formula; space group; case; functional; remark; distance from the Mn atom to its nearest neighbour, Te (charge +2) [Å]
rhombohedral Bi3SbTe6; R-3m, No. 166; Mn interstitial, ordered alloy; DFT-HSE06; this charge state isn't settled; 2.89